I1 Na3 O1 (space group Pm-3m, #221), -1.2% biaxial strain parallel to (001); DFT-PBE; energy relative to the unstrained cell: 1.263 meV/atom; mean in-plane stress, positive in tension: -0.761 GPa
ordered Ta$_{0.5}$Nb$_{0.5}$Al$_3$ (space group P4/mmm, #123), -1% biaxial strain parallel to (001); MACE-MPA-0 (machine-learned potential); energy relative to the unstrained cell: 3.864 meV/atom; mean in-plane stress, positive in tension: -4.136 GPa
Na3 O4 Sb1 (space group P-43n, #218); PW91; mean electron mass: 0.43 m_e
Co1 Fe3 (space group P4/mmm, #123); DFT-PBEsol; net moment: 2.26 μB/atom; vs expt.: Co1 Fe3 (phase not stated): saturation moment per atom = 2.5 μB (approximate peak value of Fe-Co alloys near this composition)